Simulation summary

Calculations on ScHfNb$_{2}$CN$_{3}$ (P3m1) with r2SCAN yield an enthalpy of formation of -1.58 eV atom⁻¹.
With r2SCAN, we obtain for FeRuP (Pnma) an enthalpy of formation of -0.42 eV atom⁻¹.
With r2SCAN+U, we obtain for La$_{2}$MnGaO$_{6}$ (P2$_{1}$/c) a mass per unit volume of 6.89 g/cc and a signed distance to the hull of all other phases (positive above) of 4 meV per atom.
Calculations on Ni2TiTcO6 (R-3) with r2SCAN+rVV10 yield a net spin moment of 0.00 μB per atom.
With PBE, we obtain for SrIrSi$_{3}$ (I4mm) a net spin moment of 0.00 μB per atom.
Calculations on Ca$_{4}$FeO$_{5}$ (R$\bar{3}$m) (element: Fe) with PBEsol+U+V yield an average linear-response Hubbard U of 6.63 eV, a linear-response inter-site V averaged over the ligands of 0.64 eV and a d-state share of the valence band edge calculated with PBEsol+U+V of 21 %.
With r2SCAN+U, we obtain for CsTiF4 (Pmna) a net spin moment of 0.00 μB per atom.
With PBE, we obtain for Li7N2F (C2/c) an average volume per atom of 11.1 Å³ per atom.
With r2SCAN+U+rVV10, we obtain for Fe$_{2}$O$_{2}$(OH)Cl (Pmn2$_{1}$) a signed distance to the hull of all other phases (positive above) of 53 meV per atom.
With r2SCAN+rVV10, we obtain for Co2Mn2O5(OH)3 (P1) a net spin moment of 0.20 μB per atom.
With PBE, we obtain for DyAu2In (Fm-3m) a bulk elastic modulus of 92 GPa.
Calculations on RbAgScF$_{6}$ (I$\bar{4}$m2) with r2SCAN+rVV10 yield a calculated E$_{g}$ (direct) of 0.90 eV.
With r2SCAN+U, we obtain for Cu$_{2}$Mn$_{3}$F$_{10}$ (P$\bar{1}$) an enthalpy of formation of -2.50 eV atom⁻¹.
Calculations on Ca$_{2}$CoFeO$_{6}$ (P2$_{1}$/c) with r2SCAN+U yield a net spin moment of 0.70 μB per atom.
With r2SCAN+rVV10, we obtain for Cu$_{3}$VSe$_{4}$ (P$\bar{4}$3m) an enthalpy of formation of -0.55 eV atom⁻¹.
With r2SCAN+rVV10, we obtain for Tl$_{2}$YCuTe$_{3}$ (P6$_{3}$/mmc) a bulk elastic modulus of 39 GPa.
With r2SCAN+rVV10, we obtain for CsRb$_{2}$Bi (Fm$\bar{3}$m) an average volume per atom of 44.8 Å³ per atom.
With r2SCAN, we obtain for RhZn$_{2}$ (Pnma) an enthalpy of formation of -0.42 eV atom⁻¹.
Calculations on CrThS$_{3}$ (P2$_{1}$/m) (ion: Li, by: interstitial) with the learned potential PET-OMat (on structures that it relaxed and DFT didn't) yield a MLIP-predicted E$_{m}$(Li_i) of 0.77 eV and an energy barrier for interstitial lithium migration in three dimensions from a machine-learned interatomic potential of 2.54 eV.
Calculations on AgBe3BSe5 (P1) with HSEsol yield an enthalpy of formation of -0.60 eV atom⁻¹.
With r2SCAN, we obtain for SrGeO$_{3}$ (Pm$\bar{3}$m) a net spin moment of 0.00 μB per atom.
With r2SCAN+U+rVV10, we obtain for LiMnRuBr$_{6}$ (R3) an enthalpy of formation of -0.98 eV atom⁻¹.
With r2SCAN+U, we obtain for FeMoF$_{6}$ (Imma) an average volume per atom of 19.1 Å³ per atom.
Calculations on TbNiAs (P6$_{3}$/mmc) with PBE yield an average volume per atom of 18.5 Å³ per atom.